crystal; system; theory; remark; E_TS − E_IS, with the adsorbed reactant as initial state [eV]; reverse barrier height, E_b,rev, from products at infinite separation on the surface [eV]
CH3CH2OH* → CH3CH2O* + H* on Rh(111) with 2.5 nm⁻² of preadsorbed N,N'-dimethylacetamidinate; 1.57 nm² cell, Me-amd: N,N'-dimethylacetamidinate; r2SCAN+rVV10//rev-vdW-DF2; "the same calculation in rev-vdW-DF2 missed its lab check on clean surfaces' barriers; the slab's lower magnetic state isn't used"; 0.68; 0.99